Calculated properties

Si(110), with one H on each top Si atom, reaction Si-H* + HfCl4 → Si-HfCl3* + HCl (ligand exchange on a hydrogen-ended surface), 1.25 nm² cell | transition-state theory on r²SCAN+rVV10 (remark: not checked against measurements) | log10 k (s⁻¹) for barrier crossing from the adsorbed state, 300 °C -5.2 | log10 k (s⁻¹) for barrier crossing from the adsorbed state, 400 °C -2.5
α-cristobalite SiO₂(101) terminated by 4.9 non-geminal single silanol groups per nm², reaction O-H* + SiMe3(NMe2) → O-SiMe2(NMe2)* + CH4 (first ligand exchange), A = 1.63 nm² per surface cell | transition-state theory on ωB97M-V//r²SCAN+rVV10 (remark: r2SCAN+rVV10 missed its lab check on barriers; a higher saddle may lie on the way) | log10 k (s⁻¹) for barrier crossing from the adsorbed state, 100 °C -15.3 | log10 k (s⁻¹) for barrier crossing from the adsorbed state, 200 °C -9.5 | log10 k (s⁻¹) for barrier crossing from the adsorbed state, 300 °C -5.6 | log10 k (s⁻¹) for barrier crossing from the adsorbed state, 400 °C -2.9
H/Si(001)-(2×1), H-covered everywhere but the reaction site, reaction CH3* + H* → CH4(g) (recombinative desorption) at the two atoms of one dimer (Si-CH3 and Ge-H), A = 2.36 nm² per surface cell | transition-state theory on ωB97M-V//r²SCAN+rVV10 with a CCSD(T) cluster correction (remark: r2SCAN+rVV10 missed its lab check on barriers; a higher saddle may lie on the way; other bonds change too; the surface rearranged as it relaxed) | log10 of the rate constant in s⁻¹ at 400 °C -7.3 | log10 of the rate constant in s⁻¹ at 600 °C -2.5 | log10 of the rate constant in s⁻¹ at 800 °C 0.5 | log10 of the rate constant in s⁻¹ at 1000 °C 2.5